First-principles data

In the lab, unstrained Bi2O3 (P21/c) shows a refractive index of 2.45 (at 589 nm). We ran PBEsol on epsilon-bismuth oxide ((100) in-plane biaxial strain of -3%) and found that its minimum optical phonon frequency ω$_{min}$ at the Γ point (imaginary modes negative) is 27.89 cm⁻¹, its orientationally averaged electronic relative permittivity ε$_r$,∞ is 6.017 and its polarization-averaged long-wavelength refractive index is 2.453.
When cubic polonium dioxide (space group Fm-3m) (ε$_{biax}$ = +3% in the (001) plane, all other strains zero) is calculated with r2SCAN, the minimum optical phonon frequency ω$_{min}$ at the Γ point (imaginary modes negative) is -111.7 cm⁻¹.
We ran r2SCAN on rhombohedral ordered Si$_{0.1}$Ge$_{0.9}$ (space group R3m) and found that its minimum optical phonon frequency ω$_{min}$ at the Γ point (imaginary modes negative) is 49.62 cm⁻¹.
We ran PBEsol on Ir2Si3 (space group P-3m1) and found that its minimum optical phonon frequency ω$_{min}$ at the Γ point (imaginary modes negative) is 95.84 cm⁻¹, its basal-plane resistivity due to electron-phonon scattering at room temperature is 15.07 μΩ cm, its ρ$_c$ (phonon-limited, 300 K) is 41.62 μΩ cm, its e-ph coupling constant is 0.391 and its 300 K electron mean free path is 10.20 nm.
When tetragonal HgNa$_2$O$_2$ (space group I4/mmm) (-1.5% uniaxial deformation along [100]) is calculated with PBEsol, the minimum optical phonon frequency ω$_{min}$ at the Γ point (imaginary modes negative) is 101.0 cm⁻¹, the lattice thermal conductivity (κ$_{xx}$ + κ$_{yy}$ + κ$_{zz}$)/3 at room temperature is 5.506 W/m-K, the lattice contribution to the thermal conductivity normal to the c axis at room temperature is 4.818 W/m-K, the lattice thermal conductivity parallel to c (300 K) is 6.883 W/m-K and the orientation-averaged phonon thermal conductivity at room temperature for isotopically pure material is 5.539 W/m-K.
When BeCu2PbTe4 (space group I-4) is calculated with r2SCAN (remark: metallic, and in good metals electrons carry most of the heat; the lattice part leaves out scattering by electrons, so may be too high), the minimum optical phonon frequency ω$_{min}$ at the Γ point (imaginary modes negative) is 51.80 cm⁻¹, the lattice thermal conductivity (κ$_{xx}$ + κ$_{yy}$ + κ$_{zz}$)/3 at room temperature is 4.840 W/m-K, the lattice contribution to the thermal conductivity normal to the c axis at room temperature is 5.214 W/m-K, the lattice thermal conductivity parallel to c (300 K) is 4.091 W/m-K and the orientation-averaged phonon thermal conductivity at room temperature for isotopically pure material is 4.917 W/m-K.
When rhombohedral CdZn$_2$TeO$_6$ (space group R3) is calculated with SevenNet-l3i5+D3(BJ) (machine-learned potential), the minimum optical phonon frequency ω$_{min}$ at the Γ point (imaginary modes negative) is 89.45 cm⁻¹.
We ran r2SCAN on Cd2Zn2S3Se (space group R3m) and found that its minimum optical phonon frequency ω$_{min}$ at the Γ point (imaginary modes negative) is 34.47 cm⁻¹, its orientationally averaged electronic relative permittivity ε$_r$,∞ is 5.740 and its polarization-averaged long-wavelength refractive index is 2.396.
When Ta2Cu (space group I4/mcm) is calculated with EAM (force field), the minimum optical phonon frequency ω$_{min}$ at the Γ point (imaginary modes negative) is 58.18 cm⁻¹.
We ran PBEsol on NaGaSe2O8 (space group C2/m) (on the lattice of AgGaSe2O8) and found that its minimum optical phonon frequency ω$_{min}$ at the Γ point (imaginary modes negative) is 65.24 cm⁻¹, its orientationally averaged electronic relative permittivity ε$_r$,∞ is 3.057 and its polarization-averaged long-wavelength refractive index is 1.748.
When YAg2Zn2 (space group I4/mmm) (+2.4% biaxial strain in the (110) plane) is calculated with PET-OMat-S (machine-learned potential), the minimum optical phonon frequency ω$_{min}$ at the Γ point (imaginary modes negative) is 77.03 cm⁻¹.
We ran PET-OMat-S (machine-learned potential) on tetragonal Rh$_4$V (space group I4/m) and found that its minimum optical phonon frequency ω$_{min}$ at the Γ point (imaginary modes negative) is 129.4 cm⁻¹.